Formula	Symmetry	Case	Theory	Remark	Result
α-cristobalite SiO2(101) with 4.9 single silanols per nm²	-	O atom (in Cl2HO3Si; bonded to O and Si) of the adsorbed product of the step O-SiHCl2* + O3 → O-SiCl2(OOOH)* (earlier: SiHCl3 binds at O-H and loses Cl as HCl), coverage 0.61 per nm²	r2SCAN on r2SCAN+rVV10 geometries	the product may have lower forms	net Bader charge of the oxygen atom in the ground state -0.84 e; q_Bader(O) with the core hole (hole charge included) -0.48 e; adsorbate Bader electron gain in the core-hole state (overstates charge transfer) 0.10
monoclinic ZrO2	P2_1/c	hydrogen–hafnium defect pair (H_i–Hf_Zr), charge +1	r²SCAN	-	net Bader charge of one oxygen atom located 3.6 Å from the center of the defect, for the higher-valued of 2 kinds of site there -1.30 e; net atomic charge from Bader analysis for one O atom 4.5 Å from the center of the defect -1.35 e; net atomic charge from Bader analysis for one O atom 5.3 Å from the center of the defect -1.35 e
monoclinic HfO2	P2_1/c	tantalum–sulfur defect pair (TaHf–SO), charge +1, on the O site with 3 Hf at 2.04 to 2.14 Å	r²SCAN	-	net atomic charge from Bader analysis for one O atom 3.1 Å from the center of the defect -1.31 e; net atomic charge from Bader analysis for one Hf atom 3.3 Å from the center of the defect 2.66 e; net atomic charge from Bader analysis for one Hf atom 3.4 Å from the center of the defect 2.56 e; O Bader charge averaged over 3 atoms located 3.4 Å from the center of the defect -1.35 e; O Bader charge averaged over 2 atoms located 3.8 Å from the center of the defect -1.29 e; net atomic charge from Bader analysis for one Hf atom 4.3 Å from the center of the defect 2.66 e
ZnO(0001) (wurtzite, hydroxylated, 5.6 bridging OH/nm²)	-	surface O atom (bonded to H and Zn, and to Si of the adsorbate; donating an H bond to O; 0.6 Å above the adsorbate-free surface's top heavy atom) beside intact adsorbed Si2H6, coverage 0.92 per nm²	r2SCAN on r2SCAN+rVV10 geometries	the slab has an unscreened polarization field; at best metastable, as a reacted form is lower; a bond of the surface opens	net Bader charge of the oxygen atom in the ground state -1.49 e; q_Bader(O) with the core hole (hole charge included) -0.90 e